Calculated properties

PET-OMat-S+D3(BJ) (machine-learned potential) run on Sc2SSeTe (Pm) finished: wavenumber of the lowest-lying optical phonon at the Brillouin zone centre (negative if imaginary) = 63.12 cm^-1
r²SCAN+D3(BJ) run on C17H15NO4 (P1) (remark: doubtful) finished: hole effective mass (harmonic mean over directions) = 5.607 mₑ
r²SCAN run on ZrV2Te4 (Cm) finished: magnetization M = 0.0 μ_B/atom
LDA run on HgBrI (Cmc21) finished: threshold energy for strong absorption (10 per micrometer) = 2.372 eV, power reflection coefficient at 589 nm = 26.72 %, real refractive index (589 nm) = 3.132, k at 589 nm = 0.149, real refractive index (193 nm) = 1.793, k at 193 nm = 1.821